First-principles data

| Compound | Symmetry | Case | Method | Remark | Result |
|---|---|---|---|---|---|
| α-PbO2-type SnO2 | Pbcn | +1.6% (001) biaxial strain | rigid-ion Morse (force field) | - | energy relative to the unstrained cell 6.964 meV/atom; mean in-plane stress, positive in tension 5.716 GPa |
| Hf2SnS4TeSe | Cm | [100], [010] shear strain component = +3.38% | BEEF-vdW | - | density of states within about 0.2 eV of the Fermi level 0.226 states/eV per atom; energy relative to the unstrained cell 0.754 meV/atom; shear stress 0.259 GPa |
| Sc2Hf2O7 | Fd-3m | - | SCAN+rVV10 | doubtful | hole mass (harmonic mean over directions) 0.787 m_e |
| Ca3Sn2Cu2As4 | P-3m1 | - | HLE17 | - | calculated band gap 0.18 eV |